Simulation summary

We ran HISS on the W_In-H complex near the amorphous Al2O3/bixbyite In2O3(001) interface (at a depth of 6.6 Å from interface 1 in bixbyite In2O3) (remark: one site in one model; the passivant doesn't stay bonded at the defect; an unsure charge correction; the same calculation in HSE06 missed its lab check) and found that its +4/+3 transition level above the VBM of bixbyite In2O3 is 2.78 eV.